Simulation summary

compound, system, functional, remark, enthalpy at 298 K relative to the separated reactants [kJ/mol]
reactant-complex minimum on the gas-phase potential energy surface for the protolysis Ti(CH₃)Cl₃ + CH₃CH(CH₃)OH → Ti(CH₃CH(CH₃)O)(CH₃)Cl₂ + HCl, calculated as a singlet, PW6B95-D3(BJ)//ωB97X-D3(BJ), not checked against measurements, -50.7
reactant complex of the gas-phase protolysis WHCp2F + HF → WCp2F2 + H2, calculated as a singlet, r2SCAN-D4//ωB97X-D3(BJ), not checked against measurements, -61.1